Calculated properties

## amorphous HfO2/amorphous In3GaZn2O8 heterostructure, Hf atom (bonded to 5 O at 1.92 to 2.14 Å; 4.0 Å into the amorphous HfO2 from the interface) in a stack
PBEsol ΔSCF on HSE06 geometries results
remark: atoms' shifts narrowly missed their lab check; one small model of the interface; the frozen core made Hf's shifts 21% too large in test molecules
core-level shift (CLS) of Hf 4f from its mean binding energy at interior sites of the amorphous HfO2: -0.20 eV
ΔEB(Hf 4f, initial state) relative to the amorphous HfO2 interior mean: -0.32 eV
final-state (relaxation) component of the Hf 4f chemical shift referenced to the mean peak position inside the amorphous HfO2: 0.12 eV

## clean β-Ga2O3(010), reaction SiMe3(NMe2) → SiMe3* + NMe2* (dissociative adsorption), slab model with a 1.37 nm² lateral cell
r2SCAN+rVV10 results
ΔZPE‡ (transition state minus adsorbed state): -0.02 eV
ΔZPE of the transition state relative to the separated reactants: -0.02 eV
zero-point correction to E_ads before reaction: 0.01 eV
ΔZPE of reaction (separated reactants → product): 0.00 eV

## m-zirconia, Te_O, O site type: 4 × Zr at mean 2.21 Å, spin polarization 1 μB at q = +5 and 0 μB at q = +4, metastable minimum used for q = +5
DD-r2SCAN results
remark: it has rearranged away from the named sites; one charge is never the lowest (negative U); an unsure charge correction; the host also self-traps holes; such values missed their lab check
vertical emission energy for radiative capture of a hole by the defect in charge state +4: 0.28 eV
E_opt (vertical), hole photoionization to the valence band from charge +5: 2.33 eV

## fcc Ir(110) under a thin melt-quenched IrO2 layer, layer of 43 atoms per nm², mean of 2 samples, 125 Å² surface cell
PBEsol + Boltzmann transport results
remark: the same calculation in r2SCAN missed its lab check; a learned potential made the layer
surface diffuseness 1 − p (0 = fully specular): 0.849
⟨Δρ·d⟩ per surface, average over current directions, thick film: 5.89 μΩ cm nm
(ρ − ρ_bulk)·d per surface of a thick film, current parallel to [1-10]: 4.82 μΩ cm nm
(ρ − ρ_bulk)·d per surface of a thick film, current parallel to [001]: 6.97 μΩ cm nm